DFT results

We ran MACE-MPA-0 (machine-learned potential) on TiSiC2 (P63mc) and found that its lowest zone-centre optic mode frequency (negative when imaginary) is 115.8 cm⁻¹.

When C10H4F3NO2S (P21/c) (under an applied pressure of 8 GPa) is calculated with rVV10, the lowest zone-centre optic mode frequency (negative when imaginary) is 34.30 cm⁻¹.